Calculated properties

At the learned potential, on a structure that it relaxed and DFT didn't level, the beta-As2Te3(0001) surface (R-3m) shows an adsorption energy of O by a learned potential, which relaxed the structure of 1.95 eV, an adsorption energy of OOH by a learned potential, which relaxed the structure of 5.10 eV and an adsorption energy of O less that of OOH by a learned potential, which relaxed the structure of -3.15 eV.
According to PET-MAD, on a structure that it relaxed and DFT didn't, the orthorhombic PtSi(011) surface (Pnma) has an adsorption energy of O by a learned potential, which relaxed the structure of -0.33 eV, an adsorption energy of CO by a learned potential, which relaxed the structure of -0.59 eV and an adsorption energy of O less that of CO by a learned potential, which relaxed the structure of 0.26 eV.